{"compound": "SrAuO2", "space_group": "R-3m", "method": "r²SCAN+rVV10", "calculated bandgap energy [eV]": 0.00}
{"compound": "Te2Se", "space_group": "R3m", "system": "at 0.5 GPa", "method": "HSE06+D3", "calculated bandgap energy [eV]": 0.80}
{"compound": "Ba2NiAl", "space_group": "R3m", "system": "on the lattice of Ba2PtAl", "method": "HISS", "calculated bandgap energy [eV]": 0.00}
{"compound": "CdH12TeO9", "space_group": "R3", "method": "HSE06 hybrid DFT", "calculated bandgap energy [eV]": 5.76}